We ran r2SCAN+rVV10 on tetragonal BaPdAgSb2 [P4/nmm, #129] and found that its colour parameter L* is 66, its colour parameter a* is 8, its yellowness (b*) is -4 and its CIELAB chroma C* is 9.